First-principles data

Compound & Space group & System & Theory & Remark & Spectral width of the emission at T = 0 K (e⁻ capture, initial q = 0) [eV] & Emission FWHM at 0 K for hole capture in charge state -1 [eV] \\
\hline
4H-carborundum & #186 & C monovacancy neighboring a B dopant on a C site (V_C–B_C), C(k) and C(k) sites, total magnetization 1 μ_B (q = 0) and 0 μ_B (q = -1) & DD-r²SCAN & a lower electronic state was found; such values missed their lab check & 0.41 & 0.43 \\